Computed values

Task: estimate the r²SCAN+rVV10 result for a random solid solution of Mg₀.₆₂₅Cd₀.₃₇₅GeAs₂ in I4̄2d.
Answer: mean separation between nearest-neighbor cadmium and arsenic atoms 2.64 Å and mean separation between nearest-neighbor magnesium and arsenic atoms 2.60 Å

Q: What does r2SCAN give for a (101̄0)-oriented surface of Ta₃FeS₆ in P6₃22 (terminated by half a plane of Ta₂S₄, with FeTa₂S₄ beneath)?
A: The isotropic surface stress f (tensile positive) is -0.1 N/m.

Q: What does HSE06 give for a (0 1 1)-oriented surface of RhScZnO₄ in Imma (terminated by half a plane of Sc, with Zn beneath, from the bulk band edges)?
A: The ionization energy is 4.08 eV.

Q: What does r²SCAN+U give for the (010) surface of Sr2SnVO6 in P21/c (ending in O over O and Sr2SnVO2, from the bulk band edges)?
A: The electron affinity χ is 4.25 eV.

Task: estimate the r2SCAN result for the (40-1) surface of Cu2ZrTe2Se in C2/m (ending in Te over Cu and Te, from the bulk band edges).
Answer: ionization energy 4.60 eV

Q: What does r2SCAN give for a (101̄1)-oriented surface of Ru₃Mn₃MgAs₄ in P6̄m2 (Ru-terminated, with 3 As beneath)?
A: The work function φ is 4.70 eV.

Task: estimate the r²SCAN with HSE06 band edges result for a Ruᵢ center in cubic scandium sesquioxide in Ia3̄ (remark: further charges may be stable).
Answer: transition level ε(+1/0) measured from the VBM 4.40 eV and transition level ε(+1/0) measured down from the CBM 1.30 eV

Task: estimate the r²SCAN with HSE06 band edges result for a Si_C center in 15R-carborundum in R3m (crystallographic site 3a located at 0, 0, 0.05).
Answer: no. of unpaired electrons for defect charge +1 1 and no. of unpaired electrons for defect charge 0 0.00